Calculated properties

Crystal; Space group; Functional; Result
Co₄Ni₄Pt; I4/mmm; r2SCAN; "G-modulus 102 GPa; elastic modulus 265 GPa; Poisson's ratio 0.30; density 11 g/cm^3; incompressibility K 226 GPa; universal anisotropy index A^U 1.1"
Ca2Pt4Zn3Al; P-4m2; r2SCAN; "L* (CIELAB colour) 85; a* (CIELAB colour) -1; yellowness (b*) 8; chroma C* 8"